DFT results

CaHg3Cd3O6(OH)Cl(0001) surface [P-3m1] was studied in r²SCAN+rVV10, where its ionisation potential from a semi-local functional equals 8.01 eV and its CBM depth below vacuum (semi-local functional) equals 6.54 eV.

Within r²SCAN+rVV10, P4O6 [P21/m] is found to have a magnitude of the lattice energy of 82.8 kJ mol⁻¹.

NaCa4Ag2Te6(0001) surface [P-3m1] was studied in r2SCAN meta-GGA, where its surface energy equals 0.25 J m⁻².

Within r2SCAN meta-GGA, CuAg5 [C2/m] is found to have a bulk elastic modulus of 110 GPa.